[r²SCAN] ordered Ge0.375Si0.625 [Pm, monoclinic], substitutional Sb on the Ge site (site 2 of 3), 1 of 12 replaced: unit cell dimension a = 6.789 Å, cell parameter along the b axis = 3.920 Å, c lattice constant = 6.786 Å, average distance from the impurity site to the 4 nearest atoms = 2.595 Å, change in cell volume per atom = 1.355 %
[LDA] CuO [P63mc, hexagonal], substitutional Ga on the Cu site, 25% Ga substitution: unit cell dimension a = 3.138 Å, c lattice constant = 5.270 Å, average distance from the impurity site to the 4 nearest atoms = 1.885 Å, change in cell volume per atom = 5.928 %
[r²SCAN] ordered GaSb0.75P0.25 [P-43m, cubic], substitutional Se on the Sb site, 16.7% Se substitution: unit cell dimension a = 5.946 Å, average distance from the impurity site to the 4 nearest atoms = 2.610 Å, change in cell volume per atom = -0.839 %
[r2SCAN+rVV10] ordered Sn0.5Ge0.5Se0.5Te0.5 [Pm, monoclinic]: unit cell dimension a = 4.723 Å, cell parameter along the b axis = 4.105 Å, c lattice constant = 11.58 Å
[LDA] α-MoB: unit cell dimension a = 3.085 Å, c lattice constant = 16.80 Å, theoretical density = 8.870 g/cc, mean nearest-neighbour (NN) spacing = 2.069 Å, shortest interatomic distance d_min = 1.847 Å [experiment: a = 3.11, c = 16.95 Å (tetragonal), density = 8.8 g/cm³ (α)]
[GGA-PBEsol] zinc-blende GaN [F-43m], Fe substituting for Ga, 1 in 16: unit cell dimension a = 4.498 Å, average distance from the impurity site to the 4 nearest atoms = 1.955 Å, change in cell volume per atom = 0.091 %
[GGA-PBE] YLuSe2F2 [R-3m, rhombohedral], substitutional Zr on the Lu site, 1 of 4 replaced: unit cell dimension a = 4.003 Å, c lattice constant = 26.79 Å, average distance from the impurity site to the 6 nearest atoms = 2.743 Å, change in cell volume per atom = -1.563 %
[GGA-PBEsol] LiRuN [P63mc, hexagonal], substitutional Mn on the Ru site, biaxially strained by +1.6% in the ordered crystal's own (0001) plane, 1 out of 8 (remark: doubtful): unit cell dimension a = 3.212 Å, c lattice constant = 8.324 Å, average distance from the impurity site to the 3 nearest atoms = 1.765 Å, change in cell volume per atom = -1.376 %